Simulation summary

[r2SCAN meta-GGA] SiO2 [C2/c], Br substituting for O (site 1 of 3), 2.78% Br: total magnetization of the cell = 1 μ_B, largest single-site spin moment (m_max) = 0.139 μ_B
[DFT (PBEsol)] Ca2LaTaO6 (calcium lanthanum tantalum oxide) [R-3, #148], Zr_Ta, 1 out of 7: total magnetization of the cell = 0.989 μ_B, largest single-site spin moment (m_max) = 0.066 μ_B